formula	symmetry	case	method	volume per atom [A^3/atom]
HfTi6C2N5	R3m	-	MACE-MPA-0 (machine-learned potential)	10.1
Pb5SSeTe3	I4mm	-1.6% uniaxial strain along [001]	GFN1-xTB (tight binding)	27.7
tetragonal ZrHfO$_4$	P-4m2	-	PBE	11.4
CuNi3Zn4	I4/mmm	-0.8% biaxial strain in the (001) plane	r2SCAN	11.8